Crystal, Space group, System, Method, Remark, Elastic modulus C11 [GPa], Elastic modulus C12 [GPa], Elastic modulus C44 [GPa]
perovskite SrMoO3, "Pm-3m, no. 221", with the lattice vectors of BaMoO3, SevenNet-0 (machine-learned potential), -, 136.7, 142.1, 31.57
PbSe, F-43m, -, DFT-LDA, doubtful: the cell is unstable against strain in DFT, 38.87, 37.65, -9.46